Simulation summary

initially clean Cu(111) with 1.5 H atoms added per nm², recoil ejection of H from the surface, H recoil perpendicular to and away from the surface, outermost site, 3 H–Cu surface bonds, cell area 0.66 nm², 0 K; r2SCAN meta-GGA (remark: this method missed its lab check on differences between elements' cohesive energies); rigid dissociation energy for loss of neutral H (no atoms relaxed) 2.65 eV
clean TiN(100) surface after addition of 2.8 H/nm², recoil ejection of TiH from the surface, TiH with 5 Ti-N bonds to the surface given a translational kick straight out along the normal, its Ti starting 1.74 Å under the highest atom, in a 0.71 nm² cell at 0 K; PBEsol on r2SCAN geometries (remark: not checked against measurements); neutral TiH removal energy at frozen geometry 9.66 eV
HF-modified a-InGaZnO4 (3.4 HF per nm² added to the bare surface), recoil ejection of F from the surface, F coordinated to 1 In of the surface, topmost atom 0.90 Å higher, F kicked straight out along the normal, lateral cell area 1.16 nm², 0 K; HSE06 on r2SCAN geometries (remark: not checked against measurements; a learned potential made the glass); rigid dissociation energy for loss of neutral F (no atoms relaxed) 5.17 eV
bare a-HfO2 modified by 2:1 Cl-for-O replacement (5.0/nm²), recoil ejection of HfCl4 from the surface, kick away from the surface along its normal, on HfCl4 as a whole incl. bridging ligands, 1 Hf-O, 1 Hf-Cl and 1 Cl-Hf anchoring bonds, Hf 1.94 Å below the topmost atom, 1.19 nm² cell, 0 K; r2SCAN+rVV10 on r2SCAN geometries (remark: not checked against measurements; a learned potential made the glass); neutral HfCl4 removal energy at frozen geometry 4.47 eV
rearranged form of amorphous Si3N4 with NH2 and NH, then modified (added HF: 1.7 per nm²), recoil ejection of Si(NH2)2 from the surface, kick along the outward normal to the group Si(NH2)2 as a whole, which has 2 Si-N bonds to the surface and whose Si lies 1.98 Å below the highest atom, 1.16 nm² cell at 0 K; r2SCAN+rVV10 on r2SCAN geometries (remark: not checked against measurements; a learned potential made the glass); neutral Si(NH2)2 removal energy at frozen geometry 9.19 eV
initially bare MgO(100), with O replaced by 2 F at 8.5 per nm², recoil ejection of MgF4 from the surface, kick along the outward normal to the group MgF4 as a whole with ligands that it shared with its neighbours, which has 1 Mg-O and 6 F-Mg bonds to the surface and whose Mg is outermost, 1.41 nm² cell at 0 K; HSE06 on r2SCAN geometries (remark: not checked against measurements; may be of another electronic state than r2SCAN's); neutral MgF4 removal energy at frozen geometry 18.61 eV
fluorinated α-Al2O3(0001), with 5.1 terminal F and 5.1 bridging F per nm², recoil ejection of O from the surface, kick along the outward normal to the O atom, which has 3 O-Al bonds to the surface and lies 2.37 Å below the highest atom, 1.37 nm² cell at 0 K; RPBE on r2SCAN geometries (remark: not checked against measurements); rigid dissociation energy for loss of neutral O (no atoms relaxed) 9.11 eV
initially bare Mo(100), then modified (added N: 10.1 per nm²), recoil ejection of Mo from the surface, kick along the outward normal to the Mo atom, which has 9 Mo-Mo and 4 Mo-N bonds to the surface and lies 0.25 Å below the highest atom, 0.79 nm² cell at 0 K; PBEsol on r2SCAN geometries (remark: the same calculation in r2SCAN missed its lab check on differences between elements' cohesive energies); rigid dissociation energy for loss of neutral Mo (no atoms relaxed) 9.31 eV
initially clean Al(111) with 1.2 F atoms added per nm², recoil ejection of AlF from the surface, AlF recoiling as a unit along the outward normal, bound to the surface by 6 Al–Al bonds, its Al initially 1.69 Å below the uppermost atom, 0.83 nm² supercell at 0 K; RPBE on r2SCAN geometries (remark: the same calculation in r2SCAN missed its lab check on differences between elements' cohesive energies); neutral AlF removal energy at frozen geometry 1.75 eV
fluorinated wurtzite ZnO(0001), with 5.6 bridging F per nm², recoil ejection of O from the surface, O recoil perpendicular to and away from the surface, site 1.69 Å below the outermost atom, 4 O–Zn surface bonds, cell area 1.08 nm², 0 K; HSE06 on r2SCAN geometries (remark: not checked against measurements); rigid dissociation energy for loss of neutral O (no atoms relaxed) 6.67 eV
a-SiO2 with an areal Si-CH3 density of 4.1 per nm², recoil ejection of Si from the surface, Si recoil perpendicular to and away from the surface, site 5.60 Å below the outermost atom, 4 Si–O surface bonds, cell area 1.45 nm², 0 K; PBEsol on r2SCAN geometries (remark: not checked against measurements; a learned potential made the glass); rigid dissociation energy for loss of neutral Si (no atoms relaxed) 21.42 eV
initially bare Si(100), with buckled dimers (p(2×2)), then modified (added Br: 8.5 per nm²), recoil ejection of Br from the surface, kick along the outward normal to the Br atom, which has 1 Br-Si bond to the surface and is outermost, 1.18 nm² cell at 0 K; PBEsol on r2SCAN geometries (remark: the same calculation in r2SCAN missed its lab check on differences between elements' cohesive energies); rigid dissociation energy for loss of neutral Br (no atoms relaxed) 3.78 eV